When the gas-phase reaction CoCl2(SMe2) → CoCl2 + Me2S is calculated with PBE0-D3(BJ) (remark: this method missed its lab check), the enthalpy of bond dissociation at 298 K is 96.1 kJ/mol and the molar reaction entropy Δ_rS_m at 298 K and 1 bar is 125 J/(mol K).
When the magnesium-nitrogen pair (Mg_{Hf}–N_{O}) in ordered Hf0.5Zr0.5O2 (Pc) (polar orthorhombic phase, alternating Hf/Zr (001) layers, charge state +3, O site coordinated by 2 Hf (2.04–2.13 Å) and 1 Zr (2.17 Å)) is calculated with DFT (r2SCAN), the Bader atomic charge at a single O site (distance to defect centre: 1.3 Å) is -0.69 e, the Bader atomic charge at a single O site (distance to defect centre: 1.5 Å) is -0.72 e, the Bader atomic charge at a single O site (distance to defect centre: 2.2 Å) is -1.41 e, the Bader atomic charge at a single O site (distance to defect centre: 2.5 Å) is -1.35 e, the Bader atomic charge at a single Hf site (distance to defect centre: 3.0 Å) is 2.60 e and the Bader atomic charge at a single Zr site (distance to defect centre: 3.1 Å) is 2.64 e.
When an O atom (bonded to 1 In, 2 Ga and 1 Zn; 2.99 Å from the defect) at an O vacancy holding one H (charge +1; as H on metal; the missing O was bonded to 3 Ga; nearest metals Ga at 1.6 Å, Ga at 2.1 Å, Ga at 2.7 Å, Ga at 2.8 Å and In at 3.3 Å) in amorphous InGaZnO4 (cooled at 3 K/ps) is calculated with DFT (r2SCAN) (remark: not checked against measurements; a learned potential made the glass; includes a lasting rearrangement of the glass; without the cell's charged background, about 0.2 eV higher per unit of positive charge; with the core hole its sign may differ), the initial-state oxygen 1s core-electron binding energy minus its mean value in the film without defects is -0.15 eV and the initial-state contribution to the O 1s binding energy shift, referenced to the same atom with no defect present is -0.08 eV.
When adsorbed cyclo[CH2CHCHCHCH2CHCHCH] on the Si-terminated PtSi(011) surface (axes b < a < c) is calculated with rev-vdW-DF2, the sum of net atomic Bader charges over the adsorbate is -1.06 e, the ΔΦ_ads at an area of 1.58 nm² per adsorbate is -0.58 eV and the wavenumber of the stiffest harmonic adsorbate mode is 3045 cm⁻¹.
When N2 adsorbed on tetragonal MoSi2(110) with mixed Mo/Si termination is calculated with detailed balance with unit sticking on optB88-vdW//rev-vdW-DF2 (remark: the same calculation in rev-vdW-DF2 missed its lab check on binding energies), the log10 of the thermal desorption rate constant k_des in s⁻¹ at 200 °C is 5.3, the log10 of the thermal desorption rate constant k_des in s⁻¹ at 300 °C is 7.0 and the log10 of the thermal desorption rate constant k_des in s⁻¹ at 400 °C is 8.2.
When Te-doped polar orthorhombic ZrO2 (Pca2₁) with Te on 6.25% of cation sites (zero stress, single Zr30Te2O64 SQS, homogeneous polarization switching via Pbcm, O ions crossing the cation planes) is calculated with DFT (PBEsol) (remark: not checked against measurements), the polarisation switching barrier is 146.1 meV per formula unit, the reaction energy of polarization switching, E_final − E_initial, without dopant rearrangement is 0.0 meV per formula unit and the ferroelectric polarization Ps along c, half of the total reversal 2P_s is 69.5 μC cm⁻².
We ran PBE0-D3(BJ)//ωB97X-D3(BJ) on an intermediate of the gas-phase protolysis Ru(EtCp)(dmpd) + HCl → Ru(EtCp)Cl + Hdmpd (singlet, whose only reacting bonds are the old Ru-C and the new H-C; Hdmpd: 2,4-dimethyl-1,3-pentadiene, dmpd: 2,4-dimethylpentadienyl) (remark: not checked against measurements) and found that its enthalpy relative to the separated reactants at 298 K is 20.5 kJ/mol.
When polar orthorhombic (Pca21) HfO2 with Yb on 6.25% of the cation sites and compensating vacancies on 1.56% of the O sites (stress-free, one quasi-random Hf30Yb2O63 cell, single domain, axis 1 the long one and 3 along the polarization as counted from fluorite) is calculated with DFT-LDA (remark: not checked against measurements), the elastic modulus C11 is 411 GPa, the elastic modulus C22 is 402 GPa, the elastic modulus C33 is 395 GPa, the elastic modulus C23 is 138 GPa, the elastic modulus C13 is 135 GPa and the elastic modulus C12 is 169 GPa.
When SiH(NMe2)3 adsorbed on β-Si3N4(0001) with 6.0 OH and 6.0 NH per nm² (molecularly adsorbed at 0.67 per nm²) is calculated with r2SCAN+rVV10 (remark: not checked against measurements; the surface is metastable, as it has a lower form), the E_ads (negative for stable adsorption) is -0.95 eV.
When one H2O molecule in a-SiOₓ (x = 1.75, Si40O70 model) (at one supercell's bottleneck, ringed by 7 Si and 6 O atoms and centred 1.98 Å from the nearest atom of the empty host, with a closest H–O contact of 1.80 Å) is calculated with transition-state theory on r2SCAN+rVV10 (remark: not checked against measurements; the glass is a bond-switching model; uncertain by an order of magnitude or more; a real film may be far more permeable), the log₁₀[P/(mol m⁻¹ s⁻¹ Pa⁻¹)] (that cell, dilute gas, 200 °C) is -20.0, the log₁₀[P/(mol m⁻¹ s⁻¹ Pa⁻¹)] (that cell, dilute gas, 400 °C) is -18.6 and the log₁₀[P/(mol m⁻¹ s⁻¹ Pa⁻¹)] (that cell, dilute gas, 900 °C) is -17.1.
When orthorhombic antipolar HfO2 (space group No. 61, Pbca) containing ytterbium on 18.8% of its cation sites and charge-balancing oxygen vacancies on 4.69% of its O sites (unstressed, disorder represented by a single Hf26Yb6O61 quasirandom cell) is calculated with DFT (PBEsol) (remark: not checked against measurements; the polar phase is strongly distorted; a more distorted form of the stress-free polar phase is lower; the antipolar phase is strongly distorted), the E − E_Pca2_1 is -25.3 meV per formula unit.
When the reaction SiHCl3(g) → SiCl3* + H* (dissociative adsorption) at the two atoms of one dimer (bare Si and bare Si) on bare silicon (001) wafer surface, 2×1 reconstructed (A = 2.36 nm² per surface cell) is calculated with r2SCAN+rVV10, the zero-point energy correction to the activation energy from the adsorbed state is -0.03 eV, the ZPE correction to the apparent activation barrier, measured from the separated reactants is -0.02 eV, the zero-point vibrational energy (ZPVE) correction to the adsorption energy of the reactant before it reacts is 0.01 eV and the zero-point vibrational contribution to the energy of reaction, with the separated reactants as the zero of energy and the product as the final state is 0.02 eV.